non-crystalline InGaZnO₄, O atom (bonded to 2 Ga and 2 Zn; 3.50 Å from the defect) at an O vacancy (charge +2; the missing O was bonded to 1 In, 2 Ga and 1 Zn; nearest metals Ga at 2.2 Å, Ga at 2.2 Å, In at 2.3 Å, Zn at 2.7 Å and In at 3.3 Å) by HSE06 on r2SCAN geometries (remark: such values missed their lab check; a learned potential made the glass) -> quadrupole coupling C_Q of ¹⁷O 3.60 MHz
amorphous Ga2O3, O atom (bonded to 3 Ga at 1.82 to 2.05 Å), defect-free, quenched sample 4 by HSE06 on r2SCAN geometries (remark: such values missed their lab check; a learned potential made the glass) -> quadrupole coupling C_Q of ¹⁷O 6.47 MHz
amorphous phase of In-Ga-Zn-O with 1:1:4 cation stoichiometry, O atom (bonded to 1 In, 1 Ga and 1 Zn; 2.60 Å from the defect) at an O vacancy (charge 0; the missing O was bonded to 1 In, 1 Ga and 1 Zn; nearest metals Ga at 1.4 Å, In at 1.8 Å, Zn at 2.5 Å, In at 3.5 Å and In at 3.5 Å) by r2SCAN (remark: such values missed their lab check; a learned potential made the glass) -> quadrupole coupling C_Q of ¹⁷O 4.19 MHz, field-gradient asymmetry η 0.56
amorphous In-Ga-Zn oxide (In:Ga:Zn = 5:1:3), O atom (bonded to 3 In and 1 Zn at 1.98 to 2.17 Å), defect-free, quenched sample 4 by r2SCAN (remark: such values missed their lab check; a learned potential made the glass) -> quadrupole coupling C_Q of ¹⁷O 1.75 MHz, field-gradient asymmetry η 0.36